DFT results

formula, space group, case, functional, remark, result
baddeleyite-type TiO2, P21/c, "Ge substituting for O (3-fold site), 12.5% Ge", r²SCAN, -, unit cell dimension a 5.214 Å; length of lattice vector b 5.243 Å; unit-cell edge length c 5.343 Å; mean distance between the dopant and its 3 nearest neighbours 2.175 Å; ΔV/V (per-atom volumes) 13.07 %
Ru₂Co₃Ni, "P3m1, No. 156", -, GGA-PBEsol, -, unit cell dimension a 2.587 Å; unit-cell edge length c 12.00 Å; ρ_calc 10.45 g/cm3; avg. NN distance r_NN 2.463 Å; minimum atomic pair distance r_min 2.413 Å
FeSeO₄, "Pmn2₁, No. 31", -, HSE06, not the ground state, unit cell dimension a 6.113 Å; length of lattice vector b 4.989 Å; unit-cell edge length c 4.853 Å; ρ_calc 4.461 g/cm3; avg. NN distance r_NN 1.708 Å; minimum atomic pair distance r_min 1.613 Å
BaVO₃Cl, "Pnma, No. 62", "N_O (2-fold site), substituted fraction x = 1/24", HSE06, -, unit cell dimension a 10.58 Å; length of lattice vector b 5.266 Å; unit-cell edge length c 7.430 Å; mean shortest interatomic distance from the doping site 1.682 Å; ΔV/V (per-atom volumes) 0.273 %
LaTaN2O, P21/m, -, HSE06, -, unit cell dimension a 5.863 Å; length of lattice vector b 3.917 Å; unit-cell edge length c 8.122 Å
Au₃In₄Sn₂, "I-4m2, No. 119", -, r²SCAN, -, unit cell dimension a 4.671 Å; unit-cell edge length c 19.95 Å
SrYBS4, P21/m, -, r²SCAN, -, unit cell dimension a 6.157 Å; length of lattice vector b 6.294 Å; unit-cell edge length c 7.953 Å
HfAuIn, "Cmcm, No. 63", -, r²SCAN, -, unit cell dimension a 3.432 Å; length of lattice vector b 21.99 Å; unit-cell edge length c 3.425 Å; ρ_calc 12.60 g/cm3; avg. NN distance r_NN 2.910 Å; minimum atomic pair distance r_min 2.863 Å
SrMg₂Pd, "Cmcm, No. 63", "Ca_Sr, substituted fraction x = 1/8", r²SCAN, "doubtful: the k-mesh, or the interpolation on it, may be too coarse", unit cell dimension a 4.353 Å; length of lattice vector b 11.26 Å; unit-cell edge length c 8.186 Å
Gd3TaO7, C2221, "Se substituting for O (site 3 of 5), 1 in 28", GGA-PBEsol, -, unit cell dimension a 7.695 Å; length of lattice vector b 10.66 Å; unit-cell edge length c 7.503 Å; mean distance between the dopant and its 4 nearest neighbours 2.647 Å; ΔV/V (per-atom volumes) 3.288 %
VPd₂NiGe₂, "P2₁/m, No. 11", -, r²SCAN, -, unit cell dimension a 6.870 Å; length of lattice vector b 3.437 Å; unit-cell edge length c 7.864 Å; ρ_calc 9.194 g/cm3; avg. NN distance r_NN 2.469 Å; cell angle beta (conventional cell) 114.5 degrees
MnCuGa, "P6₃/mmc, No. 194", "Ag_Cu, substituted fraction x = 1/12", GGA-PBEsol, -, unit cell dimension a 4.113 Å; unit-cell edge length c 5.271 Å; mean distance between the dopant and its 11 nearest neighbours 2.670 Å; ΔV/V (per-atom volumes) 1.594 %